formula; symmetry; system; method; remark; result
Co5PdMn2; R3m; -; DFT-PBEsol; -; calculated E_gap 0.00 eV
HfFeBC; P4/nmm; -; OFR2; not the ground state; total magnetic moment per atom 0.31 Bohr magnetons per atom
Sr5CaO6; C2/m; -2% biaxial strain parallel to (010); DFT-HSE06; -; "unit cell dimension a 6.132 angstrom; lattice parameter b 10.98 angstrom; unit-cell edge length c 6.128 angstrom; D_calc 4.902 g/cm^3; mean nearest-neighbor separation 2.481 angstrom; distance from oxygen to the closest atom in its first coordination shell 2.430 angstrom"
Sc4Mn4PbSi3; I4mm; FM; rMS-RPBEl; -; total magnetic moment per atom 0.76 Bohr magnetons per atom